At the ωB97M-V//r2SCAN+rVV10 level, the reaction Hf(NO3)4 → Hf(NO3)3* + NO3* at a full inhibitor layer of butanethiol (bound by BuSH + OH* → C4H9S* + H2O; 3.3 per nm²), less one molecule per cell, on OH-terminated amorphous HfO₂ (6.7 OH nm⁻²) (1.19 nm² cell) (remark: not checked against measurements; in the adsorbed product the ligand only bridges to the surface; one patch of a glass that a learned potential made) shows a reaction energy (from the separated reactants to the adsorbed products) of -1.46 eV.